{"formula": "IGZO", "sg": "P2/m, no. 10", "case": "Oᵢ-Si_Ga complex, Ga and Zn ordered in rows, charge -1, on the O site with 2 Ga at 1.89 to 1.90 Å and 2 Zn at 1.99 to 2.34 Å, atom: O with 1 Si at 1.66 Å and 2 Zn at 1.93 to 2.09 Å, part of the defect", "xc": "HSE06 ΔSCF on r2SCAN geometries", "remark": "such values missed their lab check", "O 1s core-level binding energy shift relative to the average over O sites in the perfect crystal [eV]": -0.89}
{"formula": "amorphous Al2O3 on amorphous SiO2", "case": "O atom (bonded to 1 H at 0.97 Å, 1 Si at 1.74 Å and 1 Al at 1.82 Å; bonded to the added H; 1.2 Å into the amorphous SiO2 from the interface) at interstitial H (charge +1; 1.9 Å into the amorphous SiO2 from the interface) in a stack", "xc": "HSE06 ΔSCF", "remark": "atoms' shifts narrowly missed their lab check; one small model of the interface", "O 1s CLS vs. the same atom with the defect absent [eV]": 4.12}
{"formula": "amorphous In-Ga-Zn-O (In:Ga:Zn = 2:1:1)", "case": "O atom (of a hydroxyl; neighbours In at 2.13 Å (which has 5 O), In at 2.13 Å (6 O), In at 2.53 Å (3 O); H at 1.005 Å; 1.0 Å from the defect) at interstitial H (charge -1; as a hydroxyl; nearest metals In at 2.6 Å, In at 2.6 Å, Ga at 2.6 Å, In at 3.0 Å and In at 3.1 Å)", "xc": "r2SCAN ΔSCF", "remark": "a learned potential made the glass; it may ionize in a larger cell; metals trap two of the electrons, and in HSE06 such forms are almost never as stable as charge +1; includes a lasting rearrangement of the glass; without the cell's charged background, about 0.2 eV higher per unit of positive charge", "E_B(O 1s) − ⟨E_B(O 1s, defect-free film)⟩ [eV]": 1.18}
{"formula": "cubic yttrium oxide", "sg": "Ia-3, no. 206", "case": "Si_Y center, charge +1, on the Y site with 6 O at 2.25 to 2.33 Å, atom: O with 3 Y at 2.14 to 2.16 Å, 3.0 Å from the defect", "xc": "HSE06 ΔSCF on r2SCAN geometries", "remark": "such values missed their lab check", "O 1s core-level binding energy shift from the defect-free crystal [eV]": -0.35}